Calculations on Al₄O₈Si (space group C2/m) with DFT-r2SCAN yield a rms displacement along one axis at 0 K (Al) of 0.041 Å, a rms displacement along one axis at 0 K (Si) of 0.040 Å and a rms displacement along one axis at 0 K (O) of 0.049 Å.

With DFT-r2SCAN, we obtain for chalcopyrite magnesium silicon phosphide (space group I4̄2d) a rms displacement along one axis at 0 K (Mg) of 0.060 Å, a rms displacement along one axis at 0 K (Si) of 0.048 Å and a rms displacement along one axis at 0 K (P) of 0.050 Å.

Calculations on KPrSe₄Si (space group P2₁) with r2SCAN+rVV10 yield a rms displacement along one axis at 0 K (K) of 0.071 Å, a rms displacement along one axis at 0 K (Pr) of 0.039 Å, a rms displacement along one axis at 0 K (Si) of 0.049 Å and a rms displacement along one axis at 0 K (Se) of 0.047 Å.

Calculations on SnP₃ (tin triphosphide) (space group R3̄m) with DFT-r2SCAN yield a rms displacement along one axis at 0 K (Sn) of 0.040 Å and a rms displacement along one axis at 0 K (P) of 0.052 Å.

With DFT-r2SCAN, we obtain for RhSnTe (space group P2₁/c) a rms displacement along one axis at 0 K (Rh) of 0.033 Å, a rms displacement along one axis at 0 K (Sn) of 0.035 Å and a rms displacement along one axis at 0 K (Te) of 0.034 Å.

With r2SCAN+U, we obtain for CrO₄Sn (space group C2/m) a rms displacement along one axis at 0 K (Cr) of 0.035 Å, a rms displacement along one axis at 0 K (Sn) of 0.030 Å and a rms displacement along one axis at 0 K (O) of 0.053 Å.

Calculations on Mg₂O₃Zn (space group Cmc2₁) with DFT-r2SCAN yield a rms displacement along one axis at 0 K (Mg) of 0.050 Å, a rms displacement along one axis at 0 K (Zn) of 0.042 Å and a rms displacement along one axis at 0 K (O) of 0.054 Å.

Calculations on TbSF (space group P4/nmm) with DFT-r2SCAN yield a rms displacement along one axis at 0 K (Tb) of 0.032 Å, a rms displacement along one axis at 0 K (S) of 0.047 Å and a rms displacement along one axis at 0 K (F) of 0.059 Å.

Calculations on BaCo2Ge2 (space group I4/mmm) with DFT-r2SCAN yield a rms displacement along one axis at 0 K (Ba) of 0.039 Å, a rms displacement along one axis at 0 K (Co) of 0.044 Å and a rms displacement along one axis at 0 K (Ge) of 0.042 Å.

With r2SCAN+U, we obtain for Ca₃Mn₂Ge₃O₁₂ garnet (space group I4₁/a) a rms displacement along one axis at 0 K (Ca) of 0.047 Å, a rms displacement along one axis at 0 K (Mn) of 0.037 Å, a rms displacement along one axis at 0 K (Ge) of 0.035 Å and a rms displacement along one axis at 0 K (O) of 0.055 Å.

With r2SCAN+rVV10, we obtain for Br₁₀CoEr₆ (space group P1̄) a rms displacement along one axis at 0 K (Er) of 0.036 Å, a rms displacement along one axis at 0 K (Co) of 0.038 Å and a rms displacement along one axis at 0 K (Br) of 0.050 Å.

Calculations on CoScTe (space group F4̄3m) with DFT-r2SCAN yield a rms displacement along one axis at 0 K (Co) of 0.040 Å, a rms displacement along one axis at 0 K (Sc) of 0.043 Å and a rms displacement along one axis at 0 K (Te) of 0.032 Å.

Calculations on CoCuO₂ delafossite with r2SCAN+U yield a rms displacement along one axis at 0 K (Cu) of 0.044 Å, a rms displacement along one axis at 0 K (Co) of 0.032 Å and a rms displacement along one axis at 0 K (O) of 0.047 Å.

Calculations on Ba₂AlTaO₆ (barium aluminum tantalate) (space group Fm3̄m) with DFT-r2SCAN yield a rms displacement along one axis at 0 K (Ba) of 0.032 Å, a rms displacement along one axis at 0 K (Al) of 0.045 Å, a rms displacement along one axis at 0 K (Ta) of 0.025 Å and a rms displacement along one axis at 0 K (O) of 0.053 Å.

With DFT-r2SCAN, we obtain for Na₃TaF₈ (sodium octafluorotantalate) (space group C2/c) a rms displacement along one axis at 0 K (Na) of 0.069 Å, a rms displacement along one axis at 0 K (Ta) of 0.031 Å and a rms displacement along one axis at 0 K (F) of 0.065 Å.

With DFT-r2SCAN, we obtain for MgB₇ (magnesium heptaboride) (space group Imma) a rms displacement along one axis at 0 K (Mg) of 0.061 Å and a rms displacement along one axis at 0 K (B) of 0.050 Å.